rev-vdW-DF2 run on reaction Ru(CH2CHCHCH2)(PhEt)* → Ru(cyclo[C(CH2CH2)CHCHCHCHCH])(CH2CHCHCH2)* + H* on Ru(10-15), PhEt: ethylbenzene (remark: this method puts whole depositions too far uphill; a bond is so stretched that an adsorbate may be little more than its pieces) finished: reaction energy relative to isolated adsorbed species, without coadsorbate interactions = -1.38 eV
r²SCAN+rVV10 run on bare wurtzite ZnO(10-10), C atom (in C2H6N; bonded to 3 H and N; C-N 1.42 Å) of the adsorbed product of the step Hf(NMe2)4 → Hf(NMe2)3* + NMe2*, coverage 0.75 per nm² (remark: the product may have lower forms) finished: smallest bond length d(C–H) = 1.09 Å, length of the longest carbon–hydrogen bond = 1.16 Å, vertical offset Δz from the highest non-H atom of the pre-adsorption surface = 2.2 Å
r²SCAN+rVV10 run on bare W(110), bis(ethylbenzene)molybdenum adsorbed on a full inhibitor layer of aniline (bound by aniline → C6H6N* + ½ H2; 2.0 per nm²), 1.48 nm² cell finished: closest approach of the molecule's H to any surface W atom = 2.47 Å, z-position of the precursor Mo relative to the top heavy atom of the undisturbed layer = 3.0 Å, Bader charge of the adsorbate = 0.00 e
scalar-relativistic CCSD(T) run on two-atom system of uncharged K and Bi in free space, lowest electronic state found, relative to the separate atoms (remark: not checked against measurements; lacks spin-orbit coupling, which matters here) finished: potential energy of interaction with the atoms 1.1 Å apart = 137.7 eV, potential energy of interaction with the atoms 1.2 Å apart = 95.28 eV, potential energy of interaction with the atoms 1.3 Å apart = 66.29 eV, potential energy of interaction with the atoms 1.4 Å apart = 46.22 eV, potential energy of interaction with the atoms 1.5 Å apart = 32.29 eV, potential energy of interaction with the atoms 1.6 Å apart = 22.64 eV
r²SCAN+rVV10 run on HF on bare alpha-MoO₃(010), coverage 0.77 per nm², intact finished: Bader charge on the adsorbate (net, positive for electron loss) = -0.01 e, vacuum-level change caused by the adsorbate = -0.03 eV
B2GP-PLYP-D3(BJ)//ωB97X-D3(BJ) run on gaseous FeCl(CO)2, name: dicarbonylchloroiron (remark: a ground state's spin is unsure; spin-contaminated) finished: relative electronic energy of the doublet state (quartet = 0) = -0.22 eV
ωB97M-V//r²SCAN+rVV10 run on ZnF₂(110) slab, reaction ZnH* + F* → Zn vacancy + ZnHF(g) at a top Zn atom (originally bonded to 5 F), 1.65 nm² cell (remark: not checked against measurements; a state may be metastable) finished: ΔE_des of the etch product = 2.70 eV
r²SCAN on r²SCAN+rVV10 geometries run on clean TiN(100), Cl atom (in Cl2Hf; bonded to Hf, and to Ti of the surface; one of 2 alike) of the adsorbed product of the step HfCl3* → HfCl2* + Cl* (earlier: HfCl4 dissociates at its bond to Cl), coverage 0.86 per nm² (remark: the product may have lower forms) finished: Q_Bader of Cl (ground state) = -0.69 e, Cl Bader charge (core-hole state, incl. hole charge) = -0.04 e, Bader electrons gained by the adsorbate upon core-hole creation (overestimates the charge transfer) = 0.68
r²SCAN+rVV10 run on amorphous SiO2 with 4.1 OH per nm², C atom (in C3H6O; bonded to 3 H and C; C-C 1.51 Å) of reacted acetone (inserted into a surface Si-O bond), coverage 0.69 per nm² (remark: one small patch, and a learned potential made the glass; the surface is metastable, as it has a lower form; other products may be lower) finished: carbon–hydrogen bond length = 1.09 Å, vertical offset Δz from the highest non-H atom of the pre-adsorption surface = 0.2 Å
HSE run on lone Au adatom on free-standing Cairo-pentagonal monolayer PdS₂ (remark: not checked against measurements) finished: binding energy of the free neutral atom to the sheet (positive if bound) = 0.54 eV
PBEsol on HSE06 geometries run on β-Si₃N₄, Siᵢ, charge +1, spin 1/2, about S6 symmetry, nucleus: N with 3 Si at 1.73 to 1.74 Å, 3.25 Å from the atom with the most spin, mean of 6 alike finished: ¹⁴N isotropic hyperfine coupling constant = 2.36 MHz, axial part b of the ¹⁴N hyperfine interaction (A∥ = a_iso + 2b) = 0.74 MHz, ¹⁴N nuclear quadrupole coupling constant = -2.19 MHz, atomic spin population (Voronoi partitioning) = 0.023 electrons
ωB97X-D3(BJ) run on the gas-phase reaction HfCl4 + cyclo[OSiH2OSiH2] → Hf(OSiH2OSiH2Cl)Cl3, second reactant: a molecular model of a siloxane ring of two Si; surface modeled: silica (remark: the new group bends back onto the metal, which a surface may not allow) finished: Hirshfeld partial charge on Hf in the reaction product = 0.66 e, Hirshfeld charge q(Si) at the product's reaction site = 0.45 e
r²SCAN-D4//ωB97X-D3(BJ) run on gas-phase ion-pair dissociation e⁻ + CH₂FCl → CH₂F⁺ + Cl⁻ + e⁻ (remark: not checked against measurements) finished: 0 K thermochemical limit for the reaction = 9.16 eV
HSE06 on r²SCAN geometries run on melt-quenched amorphous InGaZnO₄ (quench rate 3 K/ps), O atom (bonded to 1 In, 1 Ga and 1 Zn; 2.46 Å from the defect) at an O vacancy holding two H (charge +2; as one H on metal and a hydroxyl; the missing O was bonded to 1 In, 1 Ga and 1 Zn; nearest metals In at 2.0 Å, Ga at 2.0 Å, Zn at 2.5 Å, Zn at 2.9 Å and Ga at 2.9 Å) (remark: such values missed their lab check; a learned potential made the glass) finished: ¹⁷O NMR quadrupolar coupling parameter C_Q = 4.08 MHz
TASK on r²SCAN geometries run on ZnO:Nb (P63mc, [Nb] = 1.2×10²¹ cm⁻³, 2.78% of Zn sites), periodic array of neutral dopants, at the undoped r2SCAN lattice, site symmetry m, no spin-orbit coupling (remark: not checked against measurements; another form is close in energy, and other methods may prefer it) finished: proportion of the CBM wavefunction residing on Nb = 1.0 %, CB edge exchange splitting (minority spin minus majority spin) = 0.069 eV
DD-r²SCAN run on rutile (TiO₂), Ag_Ti, net spin 1 μB at charge 0 and 0 μB at charge -1, in a metastable form at charge 0 (remark: the spin is unsure; depends on the cell's size; the host also self-traps holes; such barriers missed their lab check, and real ones can be far lower) finished: Marcus barrier for hole capture in charge state -1 = 0.00 eV